DFT results

[PBEsol ΔSCF on r²SCAN+rVV10 geometries] bare (110) face of NiAl, surface Ni atom (bonded to H, 6 Al and 4 Ni, and to Si of the adsorbate; level with the adsorbate-free surface's top heavy atom) beside reacted SiH3Cl (split into SiH3 (on Ni) and Cl (on Al and Ni)), adsorbed at an areal density of 1.08/nm² (remark: its lab check passed, but had no case like this; other products may be lower): Ni 2p3/2 core-level binding energy (CLBE, Fermi-level reference, aligned to one measured peak) = 853.08 eV, ΔE_B(Ni 2p3/2) relative to the substrate line = 0.21 eV
[RPBE ΔSCF on r²SCAN+rVV10 geometries] bare NiSi(010), in the setting Pnma, whose b is the shortest axis, surface Ni atom (bonded to 5 Si, and to Ta of the adsorbate; 0.2 Å below the adsorbate-free surface's top heavy atom) beside reacted TaCl5 (split into Cl3Ta (on Ni and Si) and 2 × Cl (on Si)), coverage 0.89 per nm² (remark: its lab check passed, but had no case like this; the thin slab distorts; the surface is metastable, as it has a lower form; its calibration, in a metal, may not carry over; other products may be lower): Ni 2p3/2 core-level binding energy (CLBE, Fermi-level reference, aligned to one measured peak) = 853.53 eV